DFT results

With RPBE//PBE0-D3(BJ), we obtain for the gas-phase reaction CH3NCHC(CH2)OH → CH3NCHCCH + H2O (remark: not checked against measurements) a Δ_rH(298 K) of 141.8 kJ/mol.
Calculations on the gas-phase protolysis Pt(MeCp)(CH3)3 + CH3CH(CH3)OH → Pt(CH3CH(CH3)O)(MeCp)(CH3)2 + CH4 with r2SCAN-D4//ωB97X-D3(BJ) (remark: the same calculation in ωB97M-V missed its lab check on transition metals' reaction enthalpies) yield a Δ_rH(298 K) of 10.9 kJ/mol.
With ωB97M-V//ωB97X-D3(BJ), we obtain for the gas-phase insertion Al(CH3CH(CH3)O)(CH3)2 + SiCl2 → Al(CH3CH(CH3)O)(SiCl2CH3)(CH3) a Δ_rH(298 K) of -142.8 kJ/mol, a ΔG_rxn (100 °C, 1 bar) of -71.6 kJ/mol, a ΔG_rxn (200 °C, 1 bar) of -51.8 kJ/mol, a ΔG_rxn (300 °C, 1 bar) of -32.1 kJ/mol and a ΔG_rxn (400 °C, 1 bar) of -12.4 kJ/mol.
With rev-vdW-DF2//PBE0-D3(BJ), we obtain for the gas-phase reaction cyclo[C(CH3)(SiH3)CHCHCHCH] → cyclo[C(CH2)CHCHCHCH] + SiH4 (remark: not checked against measurements) a Δ_rH(298 K) of 103.6 kJ/mol.
Calculations on the gas-phase reaction Al(CH3)2F → Al(CH3)2 + F with optB88-vdW//PBE0-D3(BJ) (remark: not checked against measurements) yield a Δ_rH(298 K) of 672.6 kJ/mol.
Calculations on the gas-phase reaction Ta(NtBu)(NEtMe)3 → Ta(NtBu)(NHMe)(NEtMe)2 + C2H4 with PBE0-D3(BJ) (remark: not checked against measurements) yield a ΔH_rxn at 298 K of 94.9 kJ/mol and an entropy of reaction at 298 K and 1 bar of 176 J/(mol K).
Calculations on the gas-phase reaction AlH2(acac) → AlH2 + acac (acac: acetylacetonate) with PBE0-D3(BJ) (remark: not checked against measurements) yield a Δ_rH(298 K) of 557.0 kJ/mol and an entropy of reaction at 298 K and 1 bar of 198 J/(mol K).
With r2SCAN+rVV10//PBE0-D3(BJ), we obtain for the gas-phase reaction CF3C(O)CCOH → CF3C(O)CCO + H (remark: not checked against measurements) a Δ_rH(298 K) of 255.6 kJ/mol.
Calculations on the gas-phase reaction Al(CH3CH(CH3)O)(CH3)2 + Si(OH)(OSiH3)3 → Al(CH3CH(CH3)O)(CH3)(OH) + Si(CH3)(OSiH3)3 (second reactant: a molecular model of a lone silanol; surface modeled: silica) with PBE0-D3(BJ)//ωB97X-D3(BJ) (remark: not checked against measurements) yield a Δ_rH(298 K) of -35.1 kJ/mol.
With CCSD(T)//PBE0-D3(BJ), we obtain for the gas-phase reaction Al(CH3CH(CH2)CH3)3 → Al(CH3CH(CH2)CH3)2(CH3) + CH3CHCH2 (remark: not checked against measurements) a Δ_rH(298 K) of 79.1 kJ/mol.
With rev-vdW-DF2//PBE0-D3(BJ), we obtain for the gas-phase reaction Rh(CH2CHCH2)3 → Rh(CH2CHCH2) + CH2CHCH2CH2CHCH2 (remark: not checked against measurements) a Δ_rH(298 K) of 237.3 kJ/mol.
With rev-vdW-DF2//PBE0-D3(BJ), we obtain for the gas-phase reaction AlH2(Me-amd) → AlH(CH3NC(CH2)NCH3) + H2 (Me-amd: N,N'-dimethylacetamidinate) (remark: the same calculation in ωB97M-V missed its lab check) a Δ_rH(298 K) of 142.5 kJ/mol.
With ωB97M-V//PBE0-D3(BJ), we obtain for the gas-phase reaction Sn(iPr)(NMe2)3 → SnH(NMe2)3 + propene (remark: not checked against measurements) a ΔH_rxn at 298 K of 101.8 kJ/mol, a Gibbs free energy of reaction at 298 K and 1 bar of 49 kJ/mol, a Gibbs free energy of reaction at 500 K and 1 bar of 10 kJ/mol and a Gibbs free energy of reaction at 700 K and 1 bar of -28 kJ/mol.
With PBE0-D3(BJ)//ωB97X-D3(BJ), we obtain for the gas-phase ligand exchange Co(CH2CHCH2)(CO)3 + Zn(C2H5)2 → Co(C2H5)(CO)3 + Zn(CH2CHCH2)(C2H5) (remark: not checked against measurements) a Δ_rH(298 K) of 78.1 kJ/mol.
Calculations on the gas-phase reaction between Pt(CH3)2(CO)2 and SiH2 yielding the insertion product Pt(SiH2CH3)(CH3)(CO)2 with PBE0-D3(BJ)//ωB97X-D3(BJ) (remark: the same calculation in ωB97M-V missed its lab check on transition metals' reaction enthalpies) yield a Δ_rH(298 K) of -324.9 kJ/mol.
With r2SCAN-D4//PBE0-D3(BJ), we obtain for the gas-phase reaction Al(N(CH3)2)F2 → Al(N(CH3)2)F + F (remark: not checked against measurements) a Δ_rH(298 K) of 640.5 kJ/mol.
Calculations on the gas-phase reaction PH2(vinyl) → PH3 + C2H2 with r2SCAN-D4//PBE0-D3(BJ) (remark: not checked against measurements) yield a ΔH_rxn at 298 K of 161.4 kJ/mol.
With PW6B95-D3(BJ)//ωB97X-D3(BJ), we obtain for the gas-phase oxidative addition Ru(C2H5)Cp(CO) + HCl → RuH(C2H5)CpCl(CO) (remark: the same calculation in ωB97M-V missed its lab check on transition metals' reaction enthalpies; a species has a lower, rearranged form) a Δ_rH(298 K) of -33.7 kJ/mol.
Calculations on the gas-phase reaction Ni(PF3)4 → Ni(PF3)3 + PF3 with r2SCAN+rVV10//PBE0-D3(BJ) (remark: the same calculation in ωB97M-V missed its lab check) yield a Δ_rH(298 K) of 176.8 kJ/mol.
Calculations on the gas-phase reaction MoO2Br2 + SiH(OSiH3)3 → MoH(O)2Br + SiBr(OSiH3)3 (second reactant: a molecular model of a hydride; surface modeled: silica) with PBE0-D3(BJ)//ωB97X-D3(BJ) (remark: not checked against measurements) yield a Δ_rH(298 K) of 38.2 kJ/mol.
Calculations on the gas-phase oxidative addition Rh(C2H4)(acac) + HCl → RhH(C2H4)(acac)Cl (acac: acetylacetonate) with PW6B95-D3(BJ)//ωB97X-D3(BJ) (remark: the same calculation in ωB97M-V missed its lab check on transition metals' reaction enthalpies; a species has a lower, rearranged form) yield a Δ_rH(298 K) of -111.9 kJ/mol.
Calculations on the gas-phase ligand exchange B(CH3)3 + Si2H6 → BH(CH3)2 + CH3SiH2SiH3 with PW6B95-D3(BJ)//ωB97X-D3(BJ) (remark: not checked against measurements) yield a Δ_rH(298 K) of 12.1 kJ/mol.
With ωB97M-V//PBE0-D3(BJ), we obtain for the gas-phase reaction PH2(iBu) → PH + isobutane (remark: not checked against measurements) a ΔH_rxn at 298 K of 197.7 kJ/mol, a Gibbs free energy of reaction at 298 K and 1 bar of 157 kJ/mol, a Gibbs free energy of reaction at 500 K and 1 bar of 128 kJ/mol and a Gibbs free energy of reaction at 700 K and 1 bar of 100 kJ/mol.
With ωB97M-V//PBE0-D3(BJ), we obtain for the gas-phase reaction cyclo[CH(SiI3)CHCHCHCH] → cyclo[C(SiI2)CHCHCHCH] + HI (remark: not checked against measurements) a Δ_rH(298 K) of 269.6 kJ/mol.